When aqueous [VO(O2)2(H2O)]⁻ (roughly pentagonal pyramidal, singlet, ligand bound by 4 O; ligand, in any protonation state: peroxide) is calculated with B3LYP-D4/C-PCM with no outer waters, the distance from the vanadium center to the ligand's closest coordinating oxygen is 1.852 angstrom, the longest bond length from V to the ligand's O is 1.878 Å, the V–oxo bond length is 1.601 angstrom and the r(V–O_water) is 2.113 angstrom.